Compound & Space group & System & Theory & Electron affinity (EA) [eV] \\
\hline
Be₂Se₃Zn (331̄) surface & Cc, monoclinic & outermost layer Se, subsurface ZnBe₂Se₂, from the bulk band edges & HSE06 hybrid DFT & 2.87 \\
AsBiN (001) surface & Cm, monoclinic & outermost layer N, subsurface N, from the bulk band edges & r2SCAN+rVV10 & 3.41 \\
cristobalite-type boron arsenate (112) surface & I4̄, tetragonal & outermost layer O, subsurface 2 O, from the bulk band edges & r2SCAN meta-GGA & 4.67 \\
CaCo₂F₆ (112̄0) surface & P3̄1m, trigonal & outermost layer 2 F, subsurface F, from the bulk band edges & HSE06 hybrid DFT & 2.52 \\
CaCoN3 & C2/m & (001) surface, ending in N over N, from the bulk band edges & r2SCAN meta-GGA & 4.20 \\
rhodium vanadate (RhVO₄) & Cmcm, orthorhombic & (112) slab, outermost layer half a plane of O, subsurface half a plane of O and O, from the bulk band edges & r2SCAN meta-GGA & 6.16 \\
F₆InTa (100) surface & Fm3̄m, cubic & outermost layer F, subsurface InTaF₄, from the bulk band edges & r2SCAN meta-GGA & 3.17 \\
cobalt diphosphide (CoP₂) & P2₁/c, monoclinic & (001) slab, outermost layer P, subsurface P and Co, from the bulk band edges & HSE06 hybrid DFT & 4.82 \\
Ba₅O₁₄V₅ (011̄1) surface & P3̄m1, trigonal & outermost layer Ba, subsurface Ba and O, from the bulk band edges & r2SCAN meta-GGA & 1.79 \\
Ca₂Hf₇O₁₆ (112̄3) surface & R3̄, rhombohedral & outermost layer 5 O, subsurface 3 O, from the bulk band edges & HSE06 hybrid DFT & 1.55 \\
lutetium pyrosilicate (Lu₂Si₂O₇) & C2/m, monoclinic & (010) slab, outermost layer Lu, subsurface 2 O, from the bulk band edges & HSE06 hybrid DFT & 0.08 \\
Ca2ZnGe2O7 & P-421m & (110) surface, ending in GeO over 2 O, from the bulk band edges & r2SCAN meta-GGA & 2.83 \\
Ba₃NiO₉Ru₂ (101̄1) surface & P6₃/mmc, hexagonal & outermost layer half a plane of Ni, subsurface Ba₂O₆, from the bulk band edges & r2SCAN+U & 3.31 \\
Mg₃O₆W (112̄0) surface & R3̄, rhombohedral & outermost layer O, subsurface 2 Mg, from the bulk band edges & HSE06 hybrid DFT & 2.49 \\
Ba₂ClF₇Ni₂ (001) surface & P2₁/m, monoclinic & outermost layer Cl, subsurface Ba, from the bulk band edges & HSE06 hybrid DFT & 1.40 \\
S₄SiSn₂ (100) surface & P2₁/c, monoclinic & outermost layer Sn, subsurface S, from the bulk band edges & HSE06 hybrid DFT & 2.83 \\
Al₂AsP (001) surface & P4̄m2, tetragonal & outermost layer half a plane of Al, subsurface P, from the bulk band edges & r2SCAN meta-GGA & 4.07 \\
Cd₂Mg₂Se₃Te (001) surface & C2, monoclinic & outermost layer half a plane of Cd, subsurface Te, from the bulk band edges & r2SCAN+rVV10 & 4.08 \\
Zn2GeSiAs4 & I-4 & (110) surface, ending in ZnSiAs2 over ZnGeAs2, from the bulk band edges & HSE06 hybrid DFT & 3.95 \\
Bi₁₂O₂₀Sn (100) surface & I23, cubic & outermost layer 2 O, subsurface 2 O and 4 Bi, from the bulk band edges & HSE06 hybrid DFT & 1.73 \\
BaSr3Ti4O12 & P4/mmm & (101) surface, ending in half a plane of SrO over TiO2, SrO, TiO2 and BaO, from the bulk band edges & r2SCAN meta-GGA & 2.82 \\
Ca₄O₉Ta₂ (102̄) surface & P2₁/c, monoclinic & outermost layer Ca₂O, subsurface O, from the bulk band edges & r2SCAN meta-GGA & 0.67 \\
C₁₈H₁₀CuN₄O₄ (012̄) surface & P1̄, triclinic & outermost layer H (out of OH₂), subsurface H, C, OH (out of OH₂) and NH, from the bulk band edges & r2SCAN+rVV10 & 4.43 \\
Ca₃Ga₂N₄ (101) surface & C2/c, monoclinic & outermost layer Ga, subsurface N, from the bulk band edges & r2SCAN meta-GGA & 0.63 \\
Ba₂GeP₂ (010) surface & P2₁/c, monoclinic & outermost layer Ge, subsurface 2 P, from the bulk band edges & HSE06 hybrid DFT & 2.93 \\
Au₃P₇Sn (001) surface & P2₁/m, monoclinic & outermost layer 3 Au, subsurface 3 P, from the bulk band edges & HSE06 hybrid DFT & 4.25 \\
C₁₂H₁₂CdI₂N₆ (001) surface & P1̄, triclinic & outermost layer H, subsurface CN, from the bulk band edges & HSE06 hybrid DFT & 3.40 \\
MnP4 & Cc & (001) surface, ending in P over P and Mn, from the bulk band edges & HSE06 hybrid DFT & 4.11 \\
CdMg₃O₄ (010) surface & Pmn2₁, orthorhombic & outermost layer MgCdO, subsurface O, from the bulk band edges & HSE06 hybrid DFT & 2.98 \\
B₂BaS₄ (101̄4) surface & R3̄c, rhombohedral & outermost layer S, subsurface Ba, from the bulk band edges & HSE06 hybrid DFT & 2.82 \\
Ag₂BeS₄Si (112) surface & I4̄, tetragonal & outermost layer half a plane of S, subsurface 2 S and Ag₂BeSi, from the bulk band edges & HSE06 hybrid DFT & 3.69 \\
CrFeP (001) surface & Pnma, orthorhombic & outermost layer Cr, subsurface P, from the bulk band edges & r2SCAN meta-GGA & 3.78 \\